Computed values

Task: estimate the B2GP-PLYP-D3(BJ)//ωB97X-D3(BJ) result for the gas-phase dissociative ionization e⁻ + Nb(NtBu)(OH)2 → Nb(OH)2⁺ + NtBu + 2 e⁻ (remark: not checked against measurements).
Answer: thermochemical threshold energy at 0 K 12.49 eV

Q: What does B2GP-PLYP-D3(BJ)//ωB97X-D3(BJ) give for the polar dissociation of an isolated AlH3(PH3) molecule to AlH2(PH3)⁺ and H⁻ by electron impact (remark: not checked against measurements)?
A: The thermochemical threshold energy at 0 K is 8.83 eV.

Q: What does r2SCAN-D4//ωB97X-D3(BJ) give for the polar dissociation of an isolated CoCl2(PH3) molecule to CoCl(PH3)⁺ and Cl⁻ by electron impact (remark: not checked against measurements)?
A: The thermochemical threshold energy at 0 K is 7.70 eV.

Task: estimate the B2GP-PLYP-D3(BJ)//ωB97X-D3(BJ) result for the gas-phase ion-pair formation e⁻ + Co(CO)(NO)(OH2) → Co(NO)(OH2)⁻ (as loosely held pieces) + CO⁺ + e⁻ (remark: not checked against measurements).
Answer: thermochemical threshold energy at 0 K 15.02 eV

Q: What does B2GP-PLYP-D3(BJ)//ωB97X-D3(BJ) give for dissociative electron attachment to gas-phase PdBr producing Pd⁻ and Br (remark: not checked against measurements; includes a large, rough spin-orbit shift)?
A: The thermochemical threshold energy at 0 K is 1.88 eV.

Q: What does r2SCAN-D4//ωB97X-D3(BJ) give for the gas-phase ion-pair formation e⁻ + HfEt(NMe2)2 → HfEt(NMe2)⁺ (rearranged) + NMe2⁻ + e⁻ (remark: not checked against measurements)?
A: The thermochemical threshold energy at 0 K is 9.11 eV.

Task: estimate the B2GP-PLYP-D3(BJ)//ωB97X-D3(BJ) result for the gas-phase dissociative ionization e⁻ + BMe(NEtMe) → B(NEtMe) + CH3⁺ + 2 e⁻ (remark: not checked against measurements).
Answer: thermochemical threshold energy at 0 K 12.70 eV

Q: What does r2SCAN-D4//ωB97X-D3(BJ) give for the gas-phase ion-pair formation e⁻ + Cu(CO)2 → Cu(CO)⁻ (as loosely held pieces) + CO⁺ + e⁻ (remark: not checked against measurements; a ground state's spin is unsure)?
A: The thermochemical threshold energy at 0 K is 14.99 eV.

Task: estimate the CCSD(T)//ωB97X-D3(BJ) result for the gas-phase dissociative electron attachment e⁻ + SiMe3Br → SiMe3⁻ + Br (remark: not checked against measurements).
Answer: thermochemical threshold energy at 0 K 3.39 eV

Task: estimate the CCSD(T)//ωB97X-D3(BJ) result for the gas-phase dissociative electron attachment e⁻ + MoOF → MoO + F⁻ (remark: not checked against measurements; some of this molecule's thresholds have a large triples correction).
Answer: thermochemical threshold energy at 0 K 2.71 eV

Task: estimate the B2GP-PLYP-D3(BJ)//ωB97X-D3(BJ) result for the gas-phase dissociative ionization e⁻ + Et2S2 → CH3CHSSCH2CH3 + H⁺ + 2 e⁻ (parent molecule: diethyl disulfide) (remark: not checked against measurements).
Answer: thermochemical threshold energy at 0 K 17.48 eV

Task: estimate the PBE0-D3(BJ)//ωB97X-D3(BJ) result for the gas-phase ion-pair formation e⁻ + MoCp2(NH2) → MoCp(NH2)⁺ + Cp⁻ + e⁻ (remark: not checked against measurements).
Answer: thermochemical threshold energy at 0 K 7.56 eV